DFT results

At the r2SCAN+rVV10 level, tetragonal (P42/nmc) HfO2 co-doped with 3.12 at.% Ba and 6.25 at.% Nb (cation basis) (zero external stress, random alloy modelled by one Hf29Nb2BaO64 SQS) (remark: this method missed its lab check; the tetragonal cell is distorted, and is tetragonal only on average) shows an energy above the polar orthorhombic phase (Pca2_1) of 43.1 meV per formula unit.